First-principles data

| crystal | space group | system | functional | result |
|---|---|---|---|---|
| InGaAl₄N₂As₄ | C2/m | - | GGA-PBEsol | E_f -0.2 eV atom⁻¹ |
| Pt₂BiN₃ | P2₁ | - | PET-MAD-S 1.6 (machine-learned potential) | E_f 0.6 eV atom⁻¹ |
| KRb₂Ag₃O₆ | C2/m | C2/m ordering, 33% unlike pairs | HSE | ρ_calc 5.068 g/cm^3; mean NN distance 2.231 angstrom; lattice constant a 9.719 angstrom; cell parameter along the b axis 11.99 angstrom; c 8.189 angstrom; angle between the a and c axes of the conventional cell 120.1 deg |
| SrAl2P2 | P63/mmc | - | PBEsol+D3 | cell volume per atom 22 Å³/atom |